DFT results

formula  space group  theory  remark  net magnetization [μ_B/atom]
Hg2ZnS3  Cmc2_1, no. 36  DFT-r2SCAN  -  0.0
V2O3 (vanadium sesquioxide)  Ibca, no. 73  r2SCAN+U  the magnetic order is undecided  0.0
Ti5NbMn4  P4/mmm, no. 123  DFT-r2SCAN  the magnetic order is undecided  0.0
NaGeSbO5  C2/c, no. 15  r2SCAN+rVV10  -  0.0
gadolinium aluminate perovskite  -  DFT-r2SCAN  -  0.0
CuAl2AsSe2  I-4m2, no. 119  DFT-r2SCAN  -  0.0
Hf3N4  Pnma  DFT-r2SCAN  -  0.0
CaNb2O4  Pbcm  DFT-HSE06  -  0.0
YPtGe  Pnma, no. 62  DFT-r2SCAN  -  0.0
thortveitite-type magnesium pyroarsenate  -  r2SCANh  -  0.0
Fe6Ge2Si  P-62m, no. 189  DFT-r2SCAN  -  1.5
KMgBO3  P2_13, no. 198  DFT-HSE06  -  0.0
Pb2Bi2Se5  P-3m1, no. 164  r2SCAN+rVV10  -  0.0
layered perovskite rubidium lanthanum tantalate  -  DFT-HSE06  -  0.0
HfTe5  Cmcm  rev-vdW-DF2  -  0.0
cubic lead titanate  -  DFT-r2SCAN  -  0.0
Al4B6O15  R3  DFT-r2SCAN  -  0.0
YNiAg  Cmcm, no. 63  DFT-r2SCAN  -  0.0
Ca2MnGaO5  Pnma, no. 62  DFT-r2SCAN  the magnetic order is undecided  0.4
Al2SnO5  P-1, no. 2  DFT-r2SCAN  -  0.0
TiOF (titanium(III) oxyfluoride)  Pmmn, no. 59  rev-vdW-DF2  -  0.0
SrRh2Sb2  P4/nmm, no. 129  r2SCAN+rVV10  the magnetic order is undecided  0.0
zinc-blende CdS  F-43m  r2SCANh  -  0.0
Ti2GeO6  P42/mnm  r2SCAN+U+rVV10  -  0.0